First-principles data

Ce2S5Zr (Pnma) was studied in DFT-r2SCAN, where its valence band edge splitting ΔEv between spin channels equals 0.88 eV and its opposite-spin conduction band edge above the CBM equals 0.22 eV.
Within r²SCAN+rVV10, Cm(H2PO2)3·H2O (P-1) is found to have a valence band edge splitting ΔEv between spin channels of 0.73 eV and an opposite-spin conduction band edge above the CBM of 0.34 eV.
Within r²SCAN+U, HO5PV (P-1) is found to have a valence band edge splitting ΔEv between spin channels of 1.00 eV and an opposite-spin conduction band edge above the CBM of 0.82 eV.
Ac3NpRb3S8 (R-3m) was studied in r²SCAN+rVV10, where its valence band edge splitting ΔEv between spin channels equals 0.76 eV and its opposite-spin conduction band edge above the CBM equals 0.72 eV.
Within r²SCAN+U, B5CuLuO10 (Ibam) is found to have a valence band edge splitting ΔEv between spin channels of 0.11 eV and an opposite-spin conduction band edge above the CBM of 2.98 eV.
Within r²SCAN+U, CeI6In2Na (R3) is found to have a valence band edge splitting ΔEv between spin channels of 0.00 eV and an opposite-spin conduction band edge above the CBM of 0.89 eV.
Co2F7Li4O (Pc) was studied in r²SCAN+U, where its valence band edge splitting ΔEv between spin channels equals 0.41 eV and its opposite-spin conduction band edge above the CBM equals 2.16 eV.
Au2LaO16S4 (C2/m) was studied in DFT-r2SCAN, where its valence band edge splitting ΔEv between spin channels equals 1.43 eV and its opposite-spin conduction band edge above the CBM equals 0.00 eV.
Within r²SCAN+U, CrFe3O24P6V2 (P1) is found to have a valence band edge splitting ΔEv between spin channels of 0.33 eV and an opposite-spin conduction band edge above the CBM of 0.11 eV.
C14H38N8NiO12 (P-1) was studied in r²SCAN+rVV10, where its valence band edge splitting ΔEv between spin channels equals 1.04 eV and its opposite-spin conduction band edge above the CBM equals 0.01 eV.
CeLaO2Te (I4mm) was studied in DFT-r2SCAN, where its valence band edge splitting ΔEv between spin channels equals 1.30 eV and its opposite-spin conduction band edge above the CBM equals 0.51 eV.
CaY3Ti4O12 (P1) was studied in r²SCAN+U, where its valence band edge splitting ΔEv between spin channels equals 0.11 eV and its opposite-spin conduction band edge above the CBM equals 0.01 eV.
NaCrF6 (Pnma) was studied in r²SCAN+U, where its valence band edge splitting ΔEv between spin channels equals 1.11 eV and its opposite-spin conduction band edge above the CBM equals 0.90 eV.
CdK2PuS4 (P2/m) was studied in r²SCAN+rVV10, where its valence band edge splitting ΔEv between spin channels equals 0.38 eV and its opposite-spin conduction band edge above the CBM equals 1.32 eV.
Within r²SCAN+U, GaO3V (Pnma) is found to have a valence band edge splitting ΔEv between spin channels of 1.66 eV and an opposite-spin conduction band edge above the CBM of 0.78 eV.
Within r²SCAN+rVV10, Np3Rb4S8Y (R-3m) is found to have a valence band edge splitting ΔEv between spin channels of 2.18 eV and an opposite-spin conduction band edge above the CBM of 0.36 eV.